Computed values

Ge₂Mo₃SiTi₃ in P-62m; DFT (PBE); ρ: 7.144 g cm⁻³; mean distance to the closest neighbouring atom: 2.573 Å; length of lattice vector a: 7.031 Å; cell parameter along the c axis: 3.284 Å; average Mo-site bond length (12 nearest neighbors): 2.841 Å
ordered Ta₀.₅Nb₀.₅P in Pmm2, (010)-plane biaxial strain: -1.5%; r2SCAN meta-GGA; density of states within about 0.2 eV of the Fermi energy: 0.097 states/eV per atom; ΔE vs. the undeformed cell: 8.014 meV per atom; average of the two in-plane principal stresses (tension taken as positive): -5.323 GPa
Pt₂Si in Fm-3m; DFT-LDA; density of states within about 0.2 eV of the Fermi energy: 0.580 states/eV per atom; average Fermi velocity: 5.062 10⁵ m/s
beta-tin Si, (001)-plane biaxial strain: +2%; PET-OMAD-S (machine-learned potential) (remark: without LO-TO splitting); maximum zone-center phonon frequency (no LO-TO splitting): 304 cm⁻¹; vs measured: unstrained Si (Fd-3m): highest zone-centre phonon = 520 cm⁻¹ (Raman scattering)
CrTiNbN3 in P-3m1, +3.6% uniaxial strain along [0001]; DFT (PBEsol); calculated Eg: 0.00 eV
Zr2FeSe2S2 in Cm; SevenNet-l3i5+D3(BJ) (machine-learned potential); lowest zone-centre optic mode frequency (negative when imaginary): 62.46 cm⁻¹
antiperovskite OSnSr₃, -3% axial strain along [110] at fixed cross-section; DFT (PBE); ΔE vs. the undeformed cell: 7.889 meV per atom; uniaxial stress (tension positive): -3.071 GPa
Bi3InN4 in Pm-3m; DFT-LDA; bulk modulus B: 151 GPa
ordered Si₀.₅Sn₀.₅ in F-43m; RPBE (remark: doubtful: it includes the strain energy of another functional's geometry); formation energy per atom: 0.15 eV atom⁻¹
CsLiNb2O6 in R3m; DFT (PBE) (remark: doubtful); CBM effective mass: 1.48 m₀
ReMoO6 in P4mm; DFT (PBE) (remark: without LO-TO splitting); maximum zone-center phonon frequency (no LO-TO splitting): 914 cm⁻¹
CdFeTi2O6 in Pmc21; r2SCAN meta-GGA; maximum local spin moment: 3.670 μB
O₆PbSnSr₂ in P4/mmm; SevenNet-0 (machine-learned potential); formation energy per atom: -1.92 eV atom⁻¹
MgO₃Si perovskite; r2SCAN meta-GGA; energy difference ΔE with respect to the P21/c phase: 200.9 meV per atom
tetragonal Ge₂Mo, (001)-plane biaxial strain: -0.5%; CHGNet 0.3.0 (machine-learned potential) (remark: without LO-TO splitting); maximum zone-center phonon frequency (no LO-TO splitting): 167 cm⁻¹
W2MoN3 in Amm2; BLYP; density of states within about 0.2 eV of the Fermi energy: 0.576 states/eV per atom
MnZr2Al in Fm-3m; PET-OMat-S (machine-learned potential) (remark: without LO-TO splitting); maximum zone-center phonon frequency (no LO-TO splitting): 307 cm⁻¹
ordered Ge₀.₂₅Si₀.₇₅ in Fmm2; DFT (PBEsol); ρ: 2.988 g cm⁻³; mean distance to the closest neighbouring atom: 2.360 Å; length of lattice vector a: 3.874 Å; b: 9.432 Å; cell parameter along the c axis: 9.544 Å; average Ge-site bond length (4 nearest neighbors): 2.403 Å
Sc2GaAlO6 in P-6m2; r2SCAN meta-GGA; harmonic mean of the directional hole effective masses: 1.148 m₀
CoNi₃Si₈ in Pm-3m, (110)-plane biaxial strain: +1.6%; MS2 (remark: doubtful); density of states within about 0.4 eV of the Fermi energy: 0.166 states/eV per atom
GeO₆SiZr in P2; DFT (PBE); volume per atom: 18.6 Å³/atom
Cr₃Ge₂Mn₃ in P-6m2; DFT (PBE); density of states within about 0.2 eV of the Fermi energy: 0.801 states/eV per atom; spin polarization around the Fermi energy: -2.68 %; maximum local spin moment: 1.664 μB
BN, atomically thin sheet, uniaxial strain of +2.4% parallel to the shortest primitive vector, no Poisson relaxation; PET-MAD-S 1.6 (machine-learned potential); ΔE vs. the undeformed cell: 12.21 meV per atom; 2D uniaxial stress σ (positive in tension): 5.842 N/m
AlN₂P, atomically thin sheet, biaxial strain ε∥ = +1.6%; DFT (PBE); electron affinity χ: 4.51 eV
Bi3SbTe6, sheet, +1.5% biaxial strain in its plane; HSE06 hybrid DFT; calculated Eg: 1.16 eV
Al₂CGeZn in P3m1, pressurized to 16 GPa; DFT (PBE); density of states within about 0.2 eV of the Fermi energy: 0.319 states/eV per atom
OsPTi in P-62m, (10-10)-plane biaxial strain: -2%; r2SCAN meta-GGA (remark: doubtful: the average over energy may be far from the value at the Fermi level itself, and can even change the other way); density of states within about 0.2 eV of the Fermi energy: 0.662 states/eV per atom
CuI in P3m1, +1% biaxial strain in the (0001) plane; r²SCAN+D3(BJ); CBM effective mass: 0.24 m₀; vs measured: unstrained CuI (F-43m): electron mass = 0.33 m_e (weighted average over directions)
ordered PbS₀.₂₅Se₀.₇₅ in Imm2; HSE06 hybrid DFT; calculated minimum direct energy gap: 1.564 eV
ordered Sn₀.₅Si₀.₅O₂ in P6₃mc; DFT (PBEsol) (remark: doubtful); harmonic mean of the directional hole effective masses: 2.757 m₀
Mo₃Si₅Ti₃ in Cm; DFT (PBE); ρ: 5.651 g cm⁻³; mean distance to the closest neighbouring atom: 2.458 Å; length of lattice vector a: 5.054 Å; b: 9.098 Å; cell parameter along the c axis: 7.424 Å; lattice angle β of the conventional cell: 100.1 deg
IrCoSi4 in R-3m, at 2 GPa; DFT (PBEsol); volume per atom: 13.7 Å³/atom